First-principles data

| compound | space group | system | theory | volume [Å³ per atom] |
|---|---|---|---|---|
| potassium lithium palladium chloride KLiPdCl6 | No. 149 | -0.8% (11-20) biaxial strain | PBEsol | 26.0 |